Cu atom occupying an Ni site in amorphous Zr₆₁Ni₃₉, site average / r²SCAN (remark: not checked against measurements; a learned potential made the glass; only 2 sites gave a value) / substitution energy relative to bulk Cu and bulk Ni 0.44 eV
As in place of one Cu atom 2.5 Å below the Cu(110) surface / BEEF-vdW on rescaled rev-vdW-DF2 geometries (remark: the same calculation in rev-vdW-DF2 missed its lab check on pure metals) / ΔE for host + AsH₃(g) → host with As in place of one Cu + 3/2 H₂(g) + Cu(s) -0.35 eV / energy change on moving the impurity to this site from an equivalent site 3.7 Å below the surface 0.05 eV
O substituting for one Ru atom in the first layer of the Ru(101̄0) surface, O shifts off the site during geometry optimization / rev-vdW-DF2 (remark: this method missed its lab check on pure metals; metastable, as the impurity lies lower away from the site) / O-for-Ru substitutional energy with μ(O) = E(H₂O, gas) − E(H₂, gas) and μ(Ru) = E(solid Ru) per atom 0.71 eV / energy change on moving the impurity to this site from an equivalent site 4.6 Å below the surface -3.00 eV
F substituting for one Si atom in the top layer of the Co/Si-terminated CoSi₂(110) surface, F shifts off the site during geometry optimization / RPBE on rescaled rev-vdW-DF2 geometries (remark: the same calculation in rev-vdW-DF2 missed its lab check on pure metals) / substitution energy ΔE_sub (F source: HF gas minus 0.5 H₂, Si sink: solid Si) 0.20 eV / energy change on moving the impurity to this site from an equivalent site 3.8 Å below the surface -2.91 eV
Ni in place of one Al atom 4.0 Å below the Al-terminated Al3Ti(110) surface, Ni relaxes off the site / BEEF-vdW on rescaled rev-vdW-DF2 geometries (remark: the same calculation in rev-vdW-DF2 missed its lab check on pure metals) / Ni-for-Al replacement energy (reference states: ferromagnetic solid for Ni, elemental solid for Al) 0.95 eV
W atom occupying an Ta site in amorphous Ta₃₆Si₁₄N₅₀, site average / PBEsol on r2SCAN geometries (remark: not checked against measurements; a learned potential made the glass; only 1 site gave a value) / substitution energy relative to bulk W and bulk Ta 0.96 eV
substitutional Ta on one Al site 1.1 Å below the Al-terminated Al₃Ta(110) surface / RPBE on rescaled rev-vdW-DF2 geometries (remark: the same calculation in rev-vdW-DF2 missed its lab check on pure metals) / reaction energy ΔE for host + Ta(s) → Ta-substituted host + Al(s) 0.80 eV / energy change on moving the impurity to this site from an equivalent site 4.0 Å below the surface -0.06 eV
PtSi(011) slab with one Al atom substituted at the Pt site 1.0 Å below its Si-terminated surface, c > a > b cell setting, Al does not stay on the site when relaxed / r2SCAN+rVV10 on rescaled rev-vdW-DF2 geometries (remark: the same calculation in rev-vdW-DF2 missed its lab check on pure metals) / reaction energy ΔE for host + Al(s) → Al-substituted host + Pt(s) 1.39 eV / energy change on moving the impurity to this site from an equivalent site 4.0 Å below the surface -0.62 eV
Ga substituting for one Nb atom at a depth of 4.6 Å in Nb(110) / BEEF-vdW on rescaled rev-vdW-DF2 geometries (remark: the same calculation in rev-vdW-DF2 missed its lab check on pure metals) / ΔE for host + GaH₃(g) → host with Ga in place of one Nb + 3/2 H₂(g) + Nb(s) -2.02 eV
substitutional Ta at the Mo site 2.3 Å below the Mo/Si-terminated (110) surface of tetragonal MoSi₂ / rev-vdW-DF2 (remark: this method missed its lab check on pure metals) / reaction energy ΔE for host + Ta(s) → Ta-substituted host + Mo(s) 0.41 eV / energy change on moving the impurity to this site from an equivalent site 4.6 Å below the surface -0.01 eV
As in place of one Al atom in the top plane of the Al-terminated θ-CuAl2(001) surface / BEEF-vdW on rescaled rev-vdW-DF2 geometries (remark: the same calculation in rev-vdW-DF2 missed its lab check on pure metals) / ΔE for host + AsH₃(g) → host with As in place of one Al + 3/2 H₂(g) + Al(s) -0.98 eV / energy change on moving the impurity to this site from an equivalent site 4.7 Å below the surface -0.87 eV
single Cl-for-Sc substitution 2.6 Å under the mixed Al–Sc termination of Al₃Sc(111), Cl shifts off the site during geometry optimization / BEEF-vdW on rescaled rev-vdW-DF2 geometries (remark: the same calculation in rev-vdW-DF2 missed its lab check on pure metals) / substitution energy ΔE_sub (Cl source: HCl gas minus 0.5 H₂, Sc sink: solid Sc) 3.22 eV / energy change on moving the impurity to this site from an equivalent site 4.9 Å below the surface -1.22 eV
O in place of one Ir atom 3.5 Å below the Si-terminated IrSi(011) surface, axes b < a < c, O relaxes off the site / rev-vdW-DF2 (remark: this method missed its lab check on pure metals) / O-for-Ir substitutional energy with μ(O) = E(H₂O, gas) − E(H₂, gas) and μ(Ir) = E(solid Ir) per atom 1.79 eV
ZrSi₂(021) slab with one P atom substituted at the Zr site 1.1 Å below its Si-terminated surface, axes c < a < b, P relaxes off the site / r2SCAN+rVV10 on rescaled rev-vdW-DF2 geometries (remark: the same calculation in rev-vdW-DF2 missed its lab check on pure metals; a whole plane shifted sideways, so it may depend on the slab's size; metastable, as a structure with a displaced host atom lies lower) / ΔE for host + PH₃(g) → host with P in place of one Zr + 3/2 H₂(g) + Zr(s) 3.38 eV
single Mo-for-Si substitution 0.3 Å under the mixed Ni–Si termination of NiSi(111), c > a > b cell setting, Mo does not stay on the site when relaxed / RPBE on rescaled rev-vdW-DF2 geometries (remark: the same calculation in rev-vdW-DF2 missed its lab check on pure metals) / reaction energy ΔE for host + Mo(s) → Mo-substituted host + Si(s) 1.95 eV / energy change on moving the impurity to this site from an equivalent site 4.9 Å below the surface -0.58 eV
Mg in place of one Rh atom 5.2 Å below the Rh(110) surface / rev-vdW-DF2 (remark: this method missed its lab check on pure metals) / reaction energy ΔE for host + Mg(s) → Mg-substituted host + Rh(s) -0.79 eV
substitutional Ge on one Si site 3.2 Å below the Si-terminated Mo₃Si(110) surface / r2SCAN+rVV10 on rescaled rev-vdW-DF2 geometries (remark: the same calculation in rev-vdW-DF2 missed its lab check on pure metals) / reaction energy ΔE for host + Ge(s) → Ge-substituted host + Si(s) 0.63 eV
Na atom occupying an W site in amorphous WN, site average / RPBE on r2SCAN geometries (remark: not checked against measurements; a learned potential made the glass) / substitution energy relative to bulk Na and bulk W 0.35 eV
substitutional Ag on one Si site 4.2 Å below the Si-terminated TaSi₂(101̄2) surface / rev-vdW-DF2 (remark: this method missed its lab check on pure metals) / reaction energy ΔE for host + Ag(s) → Ag-substituted host + Si(s) 2.27 eV
O substituting for one Ta atom in the first layer of the Ta(110) surface, O shifts off the site during geometry optimization / RPBE on rescaled rev-vdW-DF2 geometries (remark: the same calculation in rev-vdW-DF2 missed its lab check on pure metals; metastable, as the impurity lies lower away from the site) / O-for-Ta substitutional energy with μ(O) = E(H₂O, gas) − E(H₂, gas) and μ(Ta) = E(solid Ta) per atom -0.95 eV / energy change on moving the impurity to this site from an equivalent site 4.6 Å below the surface -1.87 eV
O in place of one Si atom 0.3 Å below the Si-terminated C49-TiSi2(021) surface, axes a < c < b, O relaxes off the site / BEEF-vdW on rescaled rev-vdW-DF2 geometries (remark: the same calculation in rev-vdW-DF2 missed its lab check on pure metals; the real surface would probably be partly covered by its own adatoms) / O-for-Si substitutional energy with μ(O) = E(H₂O, gas) − E(H₂, gas) and μ(Si) = E(solid Si) per atom -0.79 eV / energy change on moving the impurity to this site from an equivalent site 5.1 Å below the surface -2.99 eV
Cu substituting for one Pd atom at a depth of 3.9 Å in Pd(100) / RPBE on rescaled rev-vdW-DF2 geometries (remark: the same calculation in rev-vdW-DF2 missed its lab check on pure metals) / reaction energy ΔE for host + Cu(s) → Cu-substituted host + Pd(s) -0.28 eV
single O-for-Ti substitution 0.2 Å under the mixed Si–Ti termination of Ti₅Si₃(0001), O shifts off the site during geometry optimization / r2SCAN+rVV10 on rescaled rev-vdW-DF2 geometries (remark: the same calculation in rev-vdW-DF2 missed its lab check on pure metals; the slab may have a lower magnetic state) / O-for-Ti substitutional energy with μ(O) = E(H₂O, gas) − E(H₂, gas) and μ(Ti) = E(solid Ti) per atom -1.58 eV
single Nb-for-Si substitution 4.4 Å under the mixed Co–Si termination of CoSi(100) / BEEF-vdW on rescaled rev-vdW-DF2 geometries (remark: the same calculation in rev-vdW-DF2 missed its lab check on pure metals; the clean slab may be magnetic) / reaction energy ΔE for host + Nb(s) → Nb-substituted host + Si(s) 1.41 eV